Formula & Space group & Case & Functional & Change in volume [%] \\
\hline
trigonal Hf$_{2}$Zr$_{2}$CN$_{3}$ & P3m1 & at 1.5 GPa & DFT-r2SCAN & -0.573 \\